{"compound": "MgTa2O6", "space_group": "Cmmm", "method": "DFT (PBEsol)", "remark": "doubtful", "reciprocal of the direction-averaged inverse hole effective mass [m₀]": 0.893}
{"compound": "LuGaO3", "space_group": "I4/mcm", "method": "DFT (PBEsol)", "remark": "doubtful", "reciprocal of the direction-averaged inverse hole effective mass [m₀]": 2.140}
{"compound": "willemite-II silicon nitride", "system": "[001]–[110] shear strain: +2.25%", "method": "DFT (PBE)", "remark": "doubtful", "reciprocal of the direction-averaged inverse hole effective mass [m₀]": 1.294}
{"compound": "La2PbHfO6", "space_group": "R-3", "system": "at 2 GPa", "method": "vdW-DF-cx", "reciprocal of the direction-averaged inverse hole effective mass [m₀]": 0.901}